Within DD-PBE0 on HSE06 geometries, Al on Si's site next to B on Si's site in alpha-quartz SiO2 [P3221] (charge -1, spin 1/2, about C1 symmetry, nucleus: O with 1 Si at 1.57 Å and 1 Al at 1.70 Å, 2.84 Å from the atom with the most spin) (remark: HSE06, which gave the structure, may spread the hole too far) is found to have an isotropic hyperfine interaction with the oxygen-17 nucleus of -2.13 MHz, an anisotropic ¹⁷O hyperfine coupling constant b (A∥ = a + 2b) of -3.48 MHz, an eQV_zz/h at the ¹⁷O nucleus of -3.88 MHz and a Voronoi spin population of the atom of 0.017 electrons.
A defect pair of a H interstitial defect and a Ti-for-Hf substitution in monoclinic HfO2 (charge 0, spin 1/2, about C1 symmetry, nucleus: O with 1 H at 1.80 Å, 2 Hf at 2.05 to 2.11 Å and 1 Ti at 2.09 Å, 2.09 Å from the atom with the most spin) was studied in r2SCAN on HSE06 geometries (remark: in a test radical the isotropic part was over 25% off the all-electron value), where its isotropic hyperfine interaction with the oxygen-17 nucleus equals 1.42 MHz and its anisotropic ¹⁷O hyperfine coupling constant b (A∥ = a + 2b) equals -1.63 MHz.